Calculated properties

GGA-PBEsol gives CaLaAsS (space group R3m) a volume of 25.9 Å³/atom.